| Compound | Symmetry | System | Theory | Remark | Result | measured |
|---|---|---|---|---|---|---|
| orthorhombic RuIr2NbO8 | #35 | uniaxial strain ∥ [001]: +1.6%, transverse dimensions constant | MACE-MPA-0 (machine-learned potential) | - | strain energy 3.247 meV per atom; σ_uniaxial (tensile > 0) 5.718 GPa | - |
| trigonal ordered Cd0.5Hg0.5Te | #156 | P3m1 ordering, 12% unlike pairs | PBE | - | formation energy from the elements -0.30 eV per atom | - |
| zinc blende AlN | - | +1.6% equibiaxial strain in (001), other strain components zero | PBEsol | - | lowest zone-center optical phonon frequency (negative if imaginary) 617.5 cm-1; average high-frequency dielectric constant 4.703 | unstrained AlN (zinc blende, F-43m): electronic permittivity = 4.2 |
| NaAsTe2 | P4/mbm | at 1.5 GPa | optB88-vdW | - | D(E) averaged from about 0.2 eV below to about 0.2 eV above EF 0.623 states/eV per atom | - |
| rhombohedral MnZnTi2O6 | #146 | - | rigid-ion Morse (force field) | - | lowest zone-center optical phonon frequency (negative if imaginary) 142.8 cm-1 | - |
| Al2ScInN4 | P2/m | - | AM05 | doubtful | effective mass of electrons 0.54 m_e | - |
| rock-salt LaS | Fm-3m | at 3 GPa | rSCAN | - | D(E) averaged from about 0.2 eV below to about 0.2 eV above EF 0.449 states/eV per atom; Fermi-surface average of vF 8.835 10⁵ m/s | - |
| wurtzite CdSe | P63mc | - | mBJ | - | calculated VBM–CBM gap 1.92 eV | band gap = 1.7 eV (300 K) |
| tetragonal Zn4Bi2S | #123 | - | PBEsol | - | mean atomic volume 24.0 A^3/atom | - |
| CdZnTe2 | P3m1 | - | PBE | - | mean atomic volume 32.8 A^3/atom | - |
| orthorhombic MnFe3Ni3Co | #25 | - | revPBE | - | D(E) averaged from about 0.4 eV below to about 0.4 eV above EF 1.137 states/eV per atom; spin polarization around the Fermi energy -36.33 %; largest on-site spin moment 3.046 μ_B | - |
| trigonal MoSi3C4 | #156 | - | LDA | doubtful: it includes the strain energy of another functional's geometry | formation energy from the elements 0.03 eV per atom | - |
| monoclinic ordered Hg0.25Zn0.75S | #6 | ε_biax = +3% in the (010) plane | PET-OMAD-S (machine-learned potential) | without LO-TO splitting | top zone-centre optical mode 319 cm-1 | - |
| MgSnTe2 | P4/mmm | - | PBE | - | compression modulus 43 GPa | - |
| MgCdTe2 | P3m1 | - | PBEsol | doubtful | static dielectric constant 9.4 | - |
| Mo2GaC MAX phase | - | - | revTPSS | - | mean atomic volume 13.1 A^3/atom | - |
| orthorhombic Na2Ta2P3Cl3 | #38 | - | PET-OMat-S (machine-learned potential) | without LO-TO splitting | top zone-centre optical mode 345 cm-1 | - |
| cubic Cs2SeBr6 | #225 | ε_biax = -0.5% in the (001) plane | PBEsol | - | mass density 4.524 g/cm3; ⟨dNN⟩ 2.839 Å; distance from bromine to the closest atom in its first coordination shell 2.576 Å; distance from bromine to the furthest atom in its first coordination sphere 2.577 Å; εzz (z normal to the (001) plane) 0.444 % | - |
| tetragonal Sr2SnZrO6 | #87 | - | PBEsol | - | calculated minimum direct band gap 4.090 eV | - |
| NbS2Br2 | - | 2D slab | rSCAN | - | EA 4.09 eV | - |
| Mg5Hg3 | P63/mcm | - | PBE | doubtful | D(E) averaged from about 0.4 eV below to about 0.4 eV above EF 0.315 states/eV per atom | - |
| hexagonal LaOs3Si2 | #191 | -1% strain applied along the [11-20] axis | PBEsol | - | lattice constant c 3.761 Å; mass density 12.79 g/cm3; ⟨dNN⟩ 2.584 Å; distance from lanthanum to the closest atom in its first coordination shell 3.177 Å; distance from lanthanum to the furthest atom in its first coordination sphere 3.761 Å; average transverse strain 0.372 % | - |
| tetragonal Pb2TiSnO6 | #123 | - | LDA | - | mean atomic volume 12.5 A^3/atom | - |
| monoclinic TiSiO4 | #5 | ε_biax = +1% in the (001) plane | PBEsol | - | distance from titanium to the furthest atom in its first coordination sphere 1.807 Å; εzz (z normal to the (001) plane) -1.097 % | - |